Calculated properties

DFT (PBEsol) run on GaIn₄As₃Sb₂ (space group Cm) finished: computed band gap = 0.00 eV
DFT-LDA run on GeSeTe (space group P3m1), 2D sheet, 3-layer slab finished: density of states within about 0.2 eV of the Fermi level = 0.598 states/eV per atom